[PBEsol+D3(BJ)] AuInTe2 (space group R3m, No. 160): volume = 31.5 Å³/atom
[DFT (PBEsol)] RuGa2 (space group Fddd, No. 70), at p = 3 GPa: calculated smallest direct gap = 1.002 eV
[r2SCAN meta-GGA] NaO (space group P63/mmc), at 1.5 GPa: change in volume = -2.776 %
[r2SCAN meta-GGA] NaLi2LaP2 (space group P-3m1, No. 164): hole mass (harmonic mean over directions) = 0.496 m_e
[r2SCAN meta-GGA] La2LiZnSi2 (space group P-6m2): density of states within about 0.2 eV of the Fermi level = 0.558 states/eV per atom, Drude plasma energy (mean over directions) = 2.827 eV, Drude plasma energy (in the basal plane) = 2.789 eV, Drude plasma energy (along c) = 2.902 eV, resistivity times mean free path, ρλ (mean over directions) = 24.60 10⁻¹⁶ Ω m², resistivity times mean free path, ρλ (in the basal plane) = 27.20 10⁻¹⁶ Ω m²
[WC] vanadium aluminium carbide (V2AlC) (space group R-3m, No. 166): volume = 12.1 Å³/atom
[PET-OMat-S (machine-learned potential)] In5P2AsNSb (space group Cm, No. 8): shear modulus (Hill average) = 25.72 GPa, Young's modulus (Hill average) = 66.74 GPa, highest zone-centre vibration of the computed cell = 454.4 cm⁻¹, energy of mixing from In5P2As2Sb and In5P2N2Sb in the Cm structure = 18.89 meV/atom, Poisson's ratio (Hill average) = 0.297, Vickers hardness (empirical estimate) = 3.883 GPa
[DFT (PBEsol)] In3AlPAs3 (space group Pmm2, No. 25), at p = 4 GPa: calculated smallest direct gap = 0.568 eV